First-principles data

With HSE, we obtain for a sulfur-on-oxygen substitution in monoclinic gallium oxide (lowest-energy structure taken separately for each charge) (remark: not checked against measurements) a lowest principal value of the force dipole tensor at defect charge q = +2, Fermi level at the top of the valence band (positive when it dilates the crystal) of 3.1 eV, a middle eigenvalue of the elastic dipole tensor, charge state +2, EF at the valence band maximum (positive for lattice expansion) of 16.0 eV and a most positive principal value of the elastic dipole tensor for charge state +2, Fermi level pinned at the VBM (positive for an expansive defect) of 21.0 eV.

With DD-r2SCAN, we obtain for a defect pair of a boron-on-gallium substitution and the lithium interstitial in wurtzite gallium nitride (lowest-energy structure taken separately for each charge) (remark: not checked against measurements) a lowest principal value of the force dipole tensor at defect charge q = +1, Fermi level at the top of the valence band (positive when it dilates the crystal) of -13.2 eV, a middle eigenvalue of the elastic dipole tensor, charge state +1, EF at the valence band maximum (positive for lattice expansion) of -9.0 eV and a most positive principal value of the elastic dipole tensor for charge state +1, Fermi level pinned at the VBM (positive for an expansive defect) of -8.7 eV.

Calculations on a defect pair of a boron-on-carbon substitution and an oxygen-on-carbon substitution in 4H-silicon carbide [P6_3mc, hexagonal] (lowest-energy structure taken separately for each charge) with r²SCAN (remark: not checked against measurements) yield a lowest principal value of the force dipole tensor at defect charge q = -1, Fermi level at the top of the valence band (positive when it dilates the crystal) of -4.9 eV, a middle eigenvalue of the elastic dipole tensor, charge state -1, EF at the valence band maximum (positive for lattice expansion) of 12.2 eV and a most positive principal value of the elastic dipole tensor for charge state -1, Fermi level pinned at the VBM (positive for an expansive defect) of 26.0 eV.

Calculations on a defect pair of a carbon-on-aluminum substitution and a nitrogen-on-oxygen substitution in α-alumina (lowest-energy structure taken separately for each charge) with r²SCAN (remark: not checked against measurements) yield a lowest eigenvalue of the elastic dipole tensor in charge state 0 (positive for lattice expansion) of -4.5 eV, an intermediate principal elastic dipole component, charge 0 (sign convention: positive = expansive) of -2.0 eV and a highest principal component of the elastic dipole tensor, P_max (charge state 0, positive for expansion of the host) of 9.8 eV.

With r²SCAN, we obtain for the zinc–vacancy pair in fcc iridium (lowest-energy state along the hop path) (remark: the same calculation in PBEsol missed its lab check) a P_min, lowest principal value of the elastic dipole tensor Pij (P > 0 for expansion) of -13.5 eV, an intermediate principal elastic dipole component (sign convention: positive = expansive) of -13.5 eV and a maximum eigenvalue of the elastic dipole tensor Pij (positive = expansive) of -11.8 eV.

Calculations on a defect pair of a nitrogen-on-oxygen substitution and a nitrogen-on-oxygen substitution in anatase (titanium dioxide) (lowest-energy structure taken separately for each charge) with r²SCAN (remark: not checked against measurements) yield a lowest principal value of the force dipole tensor at defect charge q = +4, Fermi level at the top of the valence band (positive when it dilates the crystal) of 18.0 eV, a middle eigenvalue of the elastic dipole tensor, charge state +4, EF at the valence band maximum (positive for lattice expansion) of 21.3 eV and a most positive principal value of the elastic dipole tensor for charge state +4, Fermi level pinned at the VBM (positive for an expansive defect) of 25.7 eV.

Calculations on a defect pair of a phosphorus-on-silicon substitution and the nitrogen vacancy in β-silicon nitride (lowest-energy structure taken separately for each charge) with DD-r2SCAN (remark: the supercell may bias an open shell's anisotropy; not checked against measurements) yield a lowest principal value of the force dipole tensor at defect charge q = -3, Fermi level at the top of the valence band (positive when it dilates the crystal) of 7.5 eV, a middle eigenvalue of the elastic dipole tensor, charge state -3, EF at the valence band maximum (positive for lattice expansion) of 11.3 eV and a most positive principal value of the elastic dipole tensor for charge state -3, Fermi level pinned at the VBM (positive for an expansive defect) of 27.8 eV.

With HSE, we obtain for a chlorine-on-oxygen substitution in monoclinic zirconia (lowest-energy structure taken separately for each charge) (remark: the supercell may bias an open shell's anisotropy; not checked against measurements) a lowest eigenvalue of the elastic dipole tensor in charge state 0 (positive for lattice expansion) of 2.4 eV, an intermediate principal elastic dipole component, charge 0 (sign convention: positive = expansive) of 6.9 eV and a highest principal component of the elastic dipole tensor, P_max (charge state 0, positive for expansion of the host) of 20.6 eV.

Calculations on an oxygen divacancy in cubic scandium oxide (lowest-energy structure taken separately for each charge) with r²SCAN (remark: not checked against measurements) yield a lowest eigenvalue of the elastic dipole tensor in charge state 0 (positive for lattice expansion) of -0.9 eV, an intermediate principal elastic dipole component, charge 0 (sign convention: positive = expansive) of -0.1 eV and a highest principal component of the elastic dipole tensor, P_max (charge state 0, positive for expansion of the host) of 1.9 eV.

Calculations on a defect pair of a fluorine-on-oxygen substitution and the germanium vacancy in rutile germanium dioxide (lowest-energy structure taken separately for each charge) with r²SCAN (remark: not checked against measurements) yield a lowest principal value of the force dipole tensor at defect charge q = -3, Fermi level at the top of the valence band (positive when it dilates the crystal) of 4.8 eV, a middle eigenvalue of the elastic dipole tensor, charge state -3, EF at the valence band maximum (positive for lattice expansion) of 13.1 eV and a most positive principal value of the elastic dipole tensor for charge state -3, Fermi level pinned at the VBM (positive for an expansive defect) of 13.2 eV.

Calculations on a zirconium-on-aluminum substitution in wurtzite aluminum nitride [P6_3mc, hexagonal] (lowest-energy structure taken separately for each charge) with HSE (remark: not checked against measurements) yield a lowest principal value of the force dipole tensor at defect charge q = +1, Fermi level at the top of the valence band (positive when it dilates the crystal) of 9.8 eV, a middle eigenvalue of the elastic dipole tensor, charge state +1, EF at the valence band maximum (positive for lattice expansion) of 9.8 eV and a most positive principal value of the elastic dipole tensor for charge state +1, Fermi level pinned at the VBM (positive for an expansive defect) of 13.2 eV.

With HSE, we obtain for a defect pair of a silicon-on-hafnium substitution and the fluorine interstitial in monoclinic hafnium oxide [P2_1/c, monoclinic] (lowest-energy structure taken separately for each charge) (remark: not checked against measurements) a lowest principal value of the force dipole tensor at defect charge q = -1, Fermi level at the top of the valence band (positive when it dilates the crystal) of 14.4 eV, a middle eigenvalue of the elastic dipole tensor, charge state -1, EF at the valence band maximum (positive for lattice expansion) of 20.6 eV and a most positive principal value of the elastic dipole tensor for charge state -1, Fermi level pinned at the VBM (positive for an expansive defect) of 21.1 eV.

With r²SCAN, we obtain for a silicon-on-lanthanum substitution in A-lanthanum oxide (lowest-energy structure taken separately for each charge) (remark: not checked against measurements) a lowest principal value of the force dipole tensor at defect charge q = -1, Fermi level at the top of the valence band (positive when it dilates the crystal) of 0.4 eV, a middle eigenvalue of the elastic dipole tensor, charge state -1, EF at the valence band maximum (positive for lattice expansion) of 2.4 eV and a most positive principal value of the elastic dipole tensor for charge state -1, Fermi level pinned at the VBM (positive for an expansive defect) of 7.1 eV.

Calculations on a vacancy of O next to a vacancy of Zr in HfZrO4 [Pc] (an ordered alloy, in its lowest form at each charge) with r²SCAN (remark: not checked against measurements) yield a lowest principal value of the force dipole tensor at defect charge q = -2, Fermi level at the top of the valence band (positive when it dilates the crystal) of 0.4 eV, a middle eigenvalue of the elastic dipole tensor, charge state -2, EF at the valence band maximum (positive for lattice expansion) of 6.7 eV and a most positive principal value of the elastic dipole tensor for charge state -2, Fermi level pinned at the VBM (positive for an expansive defect) of 14.6 eV.

With HSEsol, we obtain for a defect pair of a lithium-on-zinc substitution and the hydrogen interstitial in IGZO [P2/m, monoclinic] (ordered cation arrangement, most stable geometry at each charge q) (remark: the supercell may bias an open shell's anisotropy; not checked against measurements) a lowest principal value of the force dipole tensor at defect charge q = +1, Fermi level at the top of the valence band (positive when it dilates the crystal) of -1.1 eV, a middle eigenvalue of the elastic dipole tensor, charge state +1, EF at the valence band maximum (positive for lattice expansion) of 1.3 eV and a most positive principal value of the elastic dipole tensor for charge state +1, Fermi level pinned at the VBM (positive for an expansive defect) of 6.8 eV.

Calculations on a substitutional rhodium atom in carbon [Fd-3m, cubic] (lowest-energy structure taken separately for each charge) with r²SCAN yield a lowest eigenvalue of the elastic dipole tensor in charge state 0 (positive for lattice expansion) of 31.0 eV, an intermediate principal elastic dipole component, charge 0 (sign convention: positive = expansive) of 31.0 eV and a highest principal component of the elastic dipole tensor, P_max (charge state 0, positive for expansion of the host) of 42.7 eV.

Calculations on F on O's site next to interstitial H in alpha-quartz SiO2 [P3221] (in its lowest form at each charge) with r²SCAN (remark: the pair may not be bound; not checked against measurements) yield a lowest principal value of the force dipole tensor at defect charge q = +2, Fermi level at the top of the valence band (positive when it dilates the crystal) of -4.1 eV, a middle eigenvalue of the elastic dipole tensor, charge state +2, EF at the valence band maximum (positive for lattice expansion) of -3.1 eV and a most positive principal value of the elastic dipole tensor for charge state +2, Fermi level pinned at the VBM (positive for an expansive defect) of 2.9 eV.

With RPBE, we obtain for the zirconium–vacancy pair in face-centered cubic gold (lowest-energy state along the hop path) (remark: the same calculation in PBEsol missed its lab check) a P_min, lowest principal value of the elastic dipole tensor Pij (P > 0 for expansion) of -3.3 eV, an intermediate principal elastic dipole component (sign convention: positive = expansive) of -3.0 eV and a maximum eigenvalue of the elastic dipole tensor Pij (positive = expansive) of -3.0 eV.

With r²SCAN, we obtain for the boron interstitial in zinc-blende Si0.5Ge0.5 (ordered alloy, at the energy minimum of the migration path) (remark: a rival form or path lies close; not checked against measurements) a lowest principal value of the force dipole tensor at defect charge q = +1, Fermi level at the top of the valence band (positive when it dilates the crystal) of 1.4 eV, a middle eigenvalue of the elastic dipole tensor, charge state +1, EF at the valence band maximum (positive for lattice expansion) of 7.8 eV and a most positive principal value of the elastic dipole tensor for charge state +1, Fermi level pinned at the VBM (positive for an expansive defect) of 15.5 eV.

Calculations on a boron-on-silicon substitution in sinoite (disilicon dinitride oxide) (lowest-energy structure taken separately for each charge) with r²SCAN (remark: the supercell may bias an open shell's anisotropy; not checked against measurements) yield a lowest eigenvalue of the elastic dipole tensor in charge state 0 (positive for lattice expansion) of -8.6 eV, an intermediate principal elastic dipole component, charge 0 (sign convention: positive = expansive) of -8.0 eV and a highest principal component of the elastic dipole tensor, P_max (charge state 0, positive for expansion of the host) of -6.6 eV.

With r²SCAN, we obtain for a substitutional rhodium atom in diamond cubic silicon [Fd-3m, cubic] (lowest-energy structure taken separately for each charge) (remark: the spin is unsure) a lowest principal value of the force dipole tensor at defect charge q = -1, Fermi level at the top of the valence band (positive when it dilates the crystal) of -9.2 eV, a middle eigenvalue of the elastic dipole tensor, charge state -1, EF at the valence band maximum (positive for lattice expansion) of -7.7 eV and a most positive principal value of the elastic dipole tensor for charge state -1, Fermi level pinned at the VBM (positive for an expansive defect) of 7.6 eV.